- monoclinic I6Mg2Zr in P2_1/m, no. 11: hybrid DFT (HSE06) theoretical min. direct gap 0.67 eV
- monoclinic CdO7S2 in P2_1/c, no. 14: r²SCANh theoretical min. direct gap 5.97 eV, D_calc 3.16 g/cc, formation energy ΔE_cp relative to the most competing phases 8 meV/atom
- tetragonal EuLaO4Sc in I4mm, no. 107: DFT (r2SCAN) theoretical min. direct gap 0.31 eV
- orthorhombic Cs3CuGe2Pb2 in Pmmn, no. 59: hybrid DFT (HSE06) theoretical min. direct gap 1.19 eV